rev-vdW-DF2 gives Cu(CH3CH(CH3)NC(CH3)NC(CH3)CH3) adsorbed on Cu(111) a shortest copper-copper bond from adsorbate to surface of 2.42 angstrom, a longest C-C bond length in the adsorbate of 1.53 angstrom, a longest C-N bond length in the adsorbate of 1.48 angstrom and a copper–nitrogen bond length in the adsorbate of 1.94 angstrom.